{"formula": "MgZnGa4O8", "sg": "C2/m", "case": "Si substituting for Ga (4-fold site), 1 in 8", "xc": "PBEsol", "substitution energy [eV]": -0.41}
{"formula": "AuCoS2", "sg": "R-3m", "xc": "LDA+U", "calculated minimum vertical band gap [eV]": 1.498}